Computed values

| formula | symmetry | theory | result |
|---|---|---|---|
| trigonal BaCd2Sb2 | No. 164 | r2SCAN+rVV10 | mean electron mass 0.12 m_e |
| orthorhombic CsAgO | No. 63 | DD-r2SCANH with spin-orbit coupling | calculated band gap 3.42 eV |
| skutterudite IrAs3 | - | r²SCAN | calculated least direct gap 0.39 eV |
| monoclinic Ca2ScNbO6 | No. 12 | r²SCAN | energy of formation -3.40 eV/atom |